First-principles data

Al3Ge2O14Sr3Ta in #150
functional: DFT-LDA
remark: doubtful: it includes the strain energy of another functional's geometry
energy of formation: -3.11 eV per atom

HfZrIr2Co2Cd2 in P-4m2
functional: DFT-LDA
remark: doubtful: it includes the strain energy of another functional's geometry
energy of formation: -0.34 eV per atom

Au4Sn in #87
functional: PET-OMAD-S (machine-learned potential)
energy of formation: -0.06 eV per atom

Cu2InNaSe4Ti in #111
functional: DFT (r2SCAN)
energy of formation: -0.76 eV per atom

Sr2Au2InGa5 in C2
functional: r²SCAN+SOC
energy of formation: -0.59 eV per atom

BaPt2Sb2 in #139
functional: MACE-MPA-0 (machine-learned potential)
energy of formation: -0.74 eV per atom

CsI5Zn2 in #5
functional: DFT-LDA
remark: doubtful: it includes the strain energy of another functional's geometry
energy of formation: -1.09 eV per atom

LaP2Y in #166
functional: rMS-RPBEl
energy of formation: -1.66 eV per atom

Cu3Mg2Pd in #166
functional: DFT (r2SCAN)
energy of formation: -0.27 eV per atom

CuInO6Sn2 in #146
functional: vdW-DF-cx
energy of formation: -1.44 eV per atom

S2Te4Zr3 in #156
functional: RPA@r²SCAN
energy of formation: -1.26 eV per atom

Au6InPd in #139
functional: DFT (r2SCAN)
energy of formation: -0.16 eV per atom

C4H6N2S2Pb in Pmmn
functional: r²SCAN+rVV10+SOC
energy of formation: 0.04 eV per atom

Sn3ZnTe4 in R-3m
functional: r²SCAN+SOC
remark: doubtful: it includes the strain energy of another functional's geometry
energy of formation: -0.22 eV per atom

Co2Ge3Pd5Si in #156
functional: DFT (PBEsol)
energy of formation: -0.31 eV per atom

As2Ba3Bi in #189
functional: AM05
energy of formation: -1.04 eV per atom

Li3LuBi2 in P-3m1
functional: SevenNet-0 (machine-learned potential)
energy of formation: -0.61 eV per atom

Ag2AsInSe4 in #82
functional: MS2
remark: doubtful: it includes the strain energy of another functional's geometry
energy of formation: -0.10 eV per atom

As2Sb2S3Te3 in P2/m
functional: rev-vdW-DF2
energy of formation: -0.10 eV per atom

HgNa2SSe3Sn in #8
functional: PET-OMAD-S (machine-learned potential)
energy of formation: -0.60 eV per atom

CuHfN2 in #141
functional: DFT (r2SCAN)
energy of formation: -0.94 eV per atom

PdSrTe in #109
functional: MS2
energy of formation: -1.15 eV per atom

Mo13TaW2 in #123
functional: PET-MAD-S 1.6 (machine-learned potential)
energy of formation: -0.03 eV per atom

Au3CuMn in #15
functional: DFT (PBEsol)
energy of formation: -0.02 eV per atom

Au5Zn3 in P4/mmm
functional: DFT (r2SCAN)
energy of formation: -0.18 eV per atom

NbSSe5Ti2 in #156
functional: hybrid DFT (HSE06)
remark: doubtful: it includes the strain energy of another functional's geometry
energy of formation: -1.19 eV per atom

Mg2SiGeP2As2 in P1, P1 order with 58% unlike pairs
functional: PBEsol+D3(BJ)
remark: doubtful: it includes the strain energy of another functional's geometry
energy of formation: -0.26 eV per atom

Co2Ge2La in #139
functional: DFT (r2SCAN)
energy of formation: -0.52 eV per atom

NNbTi in #129
functional: DFT (r2SCAN)
energy of formation: -1.25 eV per atom

C2CaCl6O6S2 in #148
functional: rev-vdW-DF2
energy of formation: -1.15 eV per atom

Zr3PdNiCuAl3 in P-6
functional: WC
remark: doubtful: it includes the strain energy of another functional's geometry
energy of formation: -0.63 eV per atom

AlPd2 in #194
functional: RPA@PBEsol
remark: doubtful: it includes the strain energy of another functional's geometry
energy of formation: -0.80 eV per atom